| compound | space group | system | method | remark | result | experimental value |
|---|---|---|---|---|---|---|
| CsTa5Te10 | Amm2 | - | r²SCAN+rVV10 | the magnetic order is undecided | magnetic moment 0.00 Bohr magnetons per atom | - |
| triclinic NaLi2Mg6Ga3Te12 | No. 1 | - | r²SCAN+rVV10 | - | theoretical density 4.20 g/cc; ΔE vs. competing phases 76 meV per atom; cohesive energy 3.06 eV atom⁻¹ | - |
| spinel CdIn2S4 | - | - | r2SCAN | - | electronic part of the relative permittivity at the r²SCAN level 6.37 | electronic permittivity 6.5 |
| orthorhombic Ac-Th-Rh compound AcThRh2 | No. 59 | - | r2SCAN | - | area-averaged γ of the equilibrium crystal shape (ECS) 0.82 J m-2; Wulff area fraction of the main facet family 38 %; flatness of the equilibrium crystal shape 1.7; particle elongation (Gibbs–Wulff construction) 1.02; sphericity of the equilibrium crystal shape 0.87; formation energy of a 5 nm nanoparticle -0.680 eV atom⁻¹ | - |
| triclinic TlTaF8 (thallium tantalum fluoride) | No. 2 | (010) slab | r²SCAN+rVV10 | the crystal distorts in a learned potential | ionization potential (semilocal DFT) 10.41 eV; EA (semi-local DFT) 7.22 eV | - |
| Sr2Ca7N6 | Cm | - | HSE06 | - | calculated direct gap Eg^dir 2.30 eV | - |
| BaLa2Te4 | I-42d | - | r²SCAN+rVV10 | - | theoretical density 6.40 g/cc; ΔE vs. competing phases -9 meV per atom; cohesive energy 4.92 eV atom⁻¹ | - |
| SrCaZr10Bi2N5 | Imm2 | compare: mixture | BEEF-vdW against the same mixture relaxed again | - | ΔE vs. competing-phase mixture (BEEF-vdW) 35 meV per atom | - |
| Mg6Zn7InTe7Se7 | P1 | - | HSEsol | - | calculated band-gap energy 1.46 eV | - |
| monoclinic CdS (cadmium sulfide) | No. 12 | - | r²SCAN+rVV10 | - | bulk elastic modulus 32 GPa | CdS (P63mc): bulk modulus 59 GPa |
| trigonal NiPd3Te4Se4 | No. 156 | (0001) slab, spin polarization neglected | r²SCAN+rVV10 | - | surface energy per unit area 0.37 J m-2 | - |
| orthorhombic Cs2Cd3TeS3 | No. 33 | - | r²SCAN+rVV10 | - | ΔHf -1.00 eV atom⁻¹ | - |
| CaNi4Sn2 | I4/mcm | - | r2SCAN | - | bulk elastic modulus 121 GPa | - |
| Li6Bi7Te14 | P2/m | - | r²SCAN+rVV10 | - | bulk elastic modulus 32 GPa | - |
| tetragonal Ca2Pd2Sb (calcium palladium antimonide) | No. 127 | - | r2SCAN | - | atomic volume 22.5 Å3/atom | - |
| monoclinic Ba7Hf4O13(O2)2 | No. 15 | gap: HSE06, wavelength: 589, thickness: 500 | an independent-particle absorption spectrum with spin-orbit coupling (r²SCAN, with HSE06's shift) | - | calculated optical absorption edge minus bandgap (with SOC) 0.73 eV; refractive index at 589 nm including spin-orbit coupling 2.00; double refraction at a wavelength of 589 nm with spin-orbit effects included 0.011 | - |
| tetragonal CaNd2Os3Si9 (calcium neodymium osmium silicide) | No. 107 | (100) slab | r2SCAN | - | surface energy per unit area 1.41 J m-2 | - |
| orthorhombic KAlOS | No. 64 | - | r²SCAN+rVV10 | - | theoretical density 2.26 g/cc; ΔE vs. competing phases 107 meV per atom; cohesive energy 4.82 eV atom⁻¹ | - |
| RbAu5 | P6/mmm | - | r2SCAN | - | bulk elastic modulus 86 GPa | - |
| hexagonal MgTi3C2N2 | No. 194 | spin polarization neglected | r2SCAN | - | theoretical density 4.56 g/cc; cohesive energy 6.28 eV atom⁻¹; D(EF) 0.115 per eV per atom | - |
| monoclinic Ba2Ca(O2)3 | No. 15 | (100) slab | r2SCAN | - | surface energy per unit area 0.29 J m-2 | - |
| monoclinic Y4NiTe3 (yttrium nickel telluride) | No. 13 | - | r2SCAN | - | theoretical density 5.84 g/cc; ΔE vs. competing phases 47 meV per atom; cohesive energy 4.76 eV atom⁻¹; D(EF) 0.24 per eV per atom | - |
| trigonal LaAlTeO6 | No. 163 | - | HSE06 | - | calculated band-gap energy 5.67 eV | - |
| hexagonal LiBaP (lithium barium phosphide) | No. 194 | - | r²SCAN+rVV10 | - | ΔHf -1.12 eV atom⁻¹ | - |